{"compound": "LaGdCuTiO6", "space_group": "P2_1/m, #11", "method": "r²SCAN+U", "largest site-resolved magnetic moment [Bohr magnetons]": 6.86, "magnetization [T]": 0.00, "energy of the lowest non-ferromagnetic order relative to the ferromagnetic state [meV per magnetic atom]": -26}
{"compound": "Mn3Pt", "space_group": "P63/mmc", "system": "(10-13) surface", "method": "r2SCAN", "surface energy per unit area [J m⁻²]": 1.7}
{"compound": "AuSi2P3", "space_group": "P3m1", "system": "(01-11) surface", "method": "r2SCAN", "surface energy per unit area [J m⁻²]": 0.5}
{"compound": "Ti16Co13", "space_group": "I-43m", "system": "double counting: fixed, kelvin: 600, wavelength: 250", "method": "r²SCAN+DMFT at 600 K with a fixed double counting, paramagnetic, from the conductivity under 0.5 eV", "ħω_p (DMFT, σ(ω) integrated from 0 to 0.5 eV) [eV]": 3.48}
{"compound": "(210) Zn4Sb2Te3 surface", "space_group": "P222_1, #17", "method": "r²SCAN+rVV10", "ionization potential [eV]": 5.1}
{"compound": "titanium vanadium oxide TiV2O6", "space_group": "P4_2/m, #84", "method": "r²SCAN+U", "mean atomic volume [Å³ per atom]": 10}
{"compound": "CuGaOS", "space_group": "P21/c", "method": "r²SCAN+rVV10", "magnetic moment per atom [μB/atom]": 0.0}
{"compound": "Li-Au compound Li2Au", "space_group": "Fm-3m, #225", "system": "(100) face", "method": "PBEsol", "work function Φ [eV]": 3.2}